When an H atom (of a hydroxyl; nearest O at 1.030 and 1.47 Å; its O has Zn at 1.98 Å (which has 4 O), Zn at 1.99 Å (5 O), In at 2.13 Å (5 O)) at interstitial H (charge +1; as a hydroxyl; nearest metals Zn at 2.4 Å, Zn at 2.5 Å, Zn at 2.6 Å, Ga at 2.6 Å and In at 2.6 Å) in non-crystalline InGaZnO₄ formed by cooling at 270 kelvin per picosecond is calculated with HSE06 on r2SCAN geometries (remark: such values missed their lab check, which had only other elements; a learned potential made the glass), the C_Q (e²qQ/h) of ²H is 0.129 MHz and the asymmetry parameter of the nuclear quadrupole interaction is 0.09.